{"formula": "Li4B3N3Se2", "sg": "R32, No. 155", "xc": "PBEsol, quasi-harmonic to first order", "average linear thermal expansion coefficient at 300 K (PBEsol) [10⁻⁶/K]": 25.6, "Grüneisen γ (PBEsol, 300 K)": 0.92, "a-axis thermal expansion coefficient at 300 K (PBEsol) [10⁻⁶/K]": 2.7, "axial thermal expansivity in the b direction at 300 K from DFT-PBEsol [10⁻⁶/K]": 2.7, "c-axis coefficient of thermal expansion α_c at 300 K calculated with PBEsol [10⁻⁶/K]": 71.4}